[GGA-PBEsol] PdAl (P2_13, cubic), antisite disorder, degree of long-range order η = 0.75, 1 for perfect order, 0 for a random alloy: closest Al···Al contact = 2.55 angstrom, shortest Al–Pd distance = 2.39 angstrom, closest Pd···Pd contact = 2.64 angstrom
[r²SCAN + T-matrix and Boltzmann transport] 3C-SiC (F-43m, cubic), Cl in an interstitial position, charge state +1, free-carrier scattering neglected, defect concentration 1 × 10²⁰ cm⁻³ (remark: this method missed its lab check on dopants that give free carriers; the defect's scattering is probably a little low): defect contribution to the mean phonon scattering rate at 2 THz = 0.23 ns⁻¹, defect contribution to the mean phonon scattering rate at 3 THz = 1.8 ns⁻¹, defect contribution to the mean phonon scattering rate at 4 THz = 28 ns⁻¹, defect contribution to the mean phonon scattering rate at 6 THz = 74 ns⁻¹, defect contribution to the mean phonon scattering rate at 8 THz = 140 ns⁻¹, defect contribution to the mean phonon scattering rate at 12 THz = 77 ns⁻¹